DFT results

(001) SnF4 surface, reaction Sn* + PEt3(g) → Sn(PEt3)* at a top Sn atom (originally bonded to 6 F), 1.65 nm² cell
functional: HSE06-D3(BJ)//r²SCAN+rVV10
remark: not checked against measurements; a state may be metastable
reaction energy of the ligand's uptake: -2.61 eV

rock salt AlN with B on 16.7% of the cation sites and Lu on 16.7% of the cation sites, stress-free, one quasi-random Al32B8Lu8N48 cell
functional: r²SCAN+rVV10
remark: this method missed its lab check
energy relative to the wurtzite phase: 321.4 meV per formula unit

Mo replacing Ni at the (011) twin boundary in NiSi with the MnP structure, one solute atom per 0.66 nm²
functional: r2SCAN
remark: not checked against measurements
Rice-Wang change in the work of separation per solute atom (negative if embrittling) (solute at its most stable site on either fracture surface): -0.21 eV
change in the work of separation per area (solute at its most stable site on either fracture surface): -0.05 J/m²
free-surface segregation energy from a substitutional site in bulk NiSi (negative if bound) (solute at its most stable site on either fracture surface): -0.38 eV

hafnium zirconium oxide (HfZrO4) (Pc), vacant oxygen site neighboring a tungsten substitutional on hafnium, polar orthorhombic phase, Hf and Zr in alternate (001) planes, charge +3, spin 1/2, on the O site with 2 Hf and 2 Zr at a mean 2.19 Å, about C1 symmetry, nucleus: Zr with 7 O at 2.03 to 2.32 Å, 3.4 Å from the atom with the most spin
functional: r²SCAN on HSE06 geometries
remark: not checked against measurements; the sign means little, as η is near 1
quadrupole coupling eQVzz/h of ⁹¹Zr: 28.0 MHz

cubic cerium oxide (CeO2) (Fm-3m), (110) slab, fluorite-type structure, 15.4 Å slab, with a stepped cut in a cell of 3.85 × 10.88 Å, for the Ce atom 1.87 Å below the outermost atom
functional: r2SCAN
remark: may depend on the slab's thickness
Bader charge: 2.37 e
shortest Ce-O distance: 2.285 Å

zinc-blende ZnSe, germanium substitutional on zinc, in its lowest form at each charge
functional: r2SCAN
remark: not checked against measurements
transition level above valence band (+1/0): 0.93 eV
pressure coefficient of the transition level's height above the valence band (+1/0): 21 meV/GPa
pressure coefficient of the transition level's depth below the conduction band (+1/0): 45 meV/GPa

amorphous InGaO_x (In/Ga = 1/5), O atom (bonded to 3 Ga at 1.82 to 1.94 Å), defect-free, quenched sample 4
functional: LAK on r²SCAN geometries
remark: such values missed their lab check; a learned potential made the glass
quadrupole coupling C_Q of ¹⁷O: 3.97 MHz

amorphous InGaZnO4 cooled from the melt at 3 K/ps, Zn atom (bonded to 4 O; 3.89 Å from the defect) at an O vacancy holding one H (charge -1; as H on metal; the missing O was bonded to 2 In and 2 Zn; nearest metals In at 1.7 Å, Zn at 1.9 Å, In at 2.1 Å, Zn at 2.4 Å and Ga at 3.4 Å)
functional: r2SCAN
remark: not checked against measurements; a learned potential made the glass; it may ionize in a larger cell; metals trap two of the electrons, and in HSE06 such forms are almost never as stable as charge +1; without the cell's charged background, about 0.2 eV higher per unit of positive charge; with the core hole its sign may differ
initial-state Zn 1s binding-energy shift (relative to its element's mean in the defect-free film): -0.20 eV
initial-state Zn 1s binding-energy shift (relative to the same atom without the defect): -0.46 eV

a free-standing (101) film of 6 cation layers cut from anatase (I41/amd) TiO2, 2×1 cell, bare, doped with 2 Sc for Ti and 1 O vacancy per 39 Å² cell, dopants in the middle layers
functional: LDA on r²SCAN+rVV10 geometries
remark: not checked against measurements
solution energy (taking up bixbyite Sc2O3 and giving off rutile TiO2): 1.023 eV per Sc
magnitude of the change on doping in the vacuum-level step: 0.20 eV

unpassivated silicon (100) in the p(2×2) tilted-dimer structure, N atom (in C6H18N3Ti; bonded to 2 C and Ti, and to Si of the surface) of the adsorbed product of the step Ti(NMe2)4 → Ti(NMe2)3* + NMe2*, coverage 0.85 per nm²
functional: r²SCAN+rVV10
remark: the product may have lower forms
bond length N-C: 1.48 Å
bond length N-Ti: 2.16 Å
bond length N-Si (to the surface): 1.87 Å
height above the adsorbate-free surface's top heavy atom: 1.3 Å

elementary step IrF6* → IrF5* + F* on IrAl(110) (Al/Ir termination, C2H5 precoverage 3.9 nm⁻²), 1.02 nm² cell
functional: rev-vdW-DF2
Ir-F distance in the transition state (breaking bond): 2.57 Å
magnitude of the transition state's imaginary frequency (rigid slab): 86 cm-1
net Bader charge on the adsorbate in the transition state: -2.33 e
zero-point correction to the forward barrier: -0.01 eV

bare AlN(10-10), ordered monolayer of the thiol C4H10S (R-SH → RS* + H*, R = butyl, H* on a surface anion), 4.32 molecules per nm², 2 per cell
functional: rev-vdW-DF2
remark: not checked against measurements
reaction energy per molecule (from the uncoated surface and the gas, negative if favourable): -3.21 eV
reaction energy per area (from the uncoated surface and the gas, negative if favourable): -13.9 eV/nm²

amorphous InZnO_x (In/Zn = 5/1), In atom (bonded to 5 O and 1 H; to 6 O without the defect; 1.98 Å from the defect) at an O vacancy holding one H (charge +1; as H on metal; the missing O was bonded to 3 In; nearest metals In at 1.9 Å, In at 2.0 Å, In at 2.1 Å, In at 3.6 Å and In at 3.7 Å)
functional: HSE06 on r²SCAN geometries
remark: such values missed their lab check, which had only other elements; a learned potential made the glass
quadrupole coupling C_Q of ¹¹⁵In: 210 MHz

reaction MoCp2Cl2* → MoCpCl2* + (Cp)* on Mo(110) precovered with 9.1 NH per nm², 1.75 nm² cell
functional: harmonic transition-state theory on rev-vdW-DF2
remark: this method missed its lab check on clean surfaces' barriers; the layer rearranges into a higher form than its reference, and a lower one may exist; an adsorbed state may be short-lived; the layer has a lower arrangement that the search missed; only an estimate, as no saddle converged; may be too fast, as any rise to the separated fragments isn't counted
log10 of the forward rate constant in s⁻¹ (200 °C): 4.8
log10 of the forward rate constant in s⁻¹ (300 °C): 6.1
log10 of the forward rate constant in s⁻¹ (400 °C): 7.0

initially bare Al(111), then modified (added F: 10.9 per nm²), recoil ejection of AlF from the surface, kick along the outward normal to the group AlF as a whole, which has 4 Al-F bonds to the surface and whose Al lies 1.55 Å below the highest atom, 0.83 nm² cell at 0 K
functional: r²SCAN molecular dynamics
remark: not checked against measurements
outward kinetic energy left to the AlF2 once it has escaped (estimated after a recoil of 8.323 eV): 0.24 eV
outward kinetic energy left to the AlF2 once it has escaped (estimated after a recoil of 8.745 eV): 0.70 eV
outward kinetic energy left to the AlF2 once it has escaped (estimated after a recoil of 9.654 eV): 1.52 eV
outward kinetic energy left to the AlF2 once it has escaped (estimated after a recoil of 11.2 eV): 2.14 eV

aqueous conversion of [Ga(C2H3O2)3(H2O)3] (octahedral, singlet, ligand bound by 3 carboxyl O) to [Ga(C2H3O2)3(H2O)2] (octahedral, singlet, ligand bound by 4 carboxyl O), balanced by liquid water; ligand, in any protonation state: acetate
functional: ωB97M-V/SMD//B3LYP-D4 with no outer waters
remark: not checked against measurements
standard Gibbs energy change at 25 °C: -3.8 kJ/mol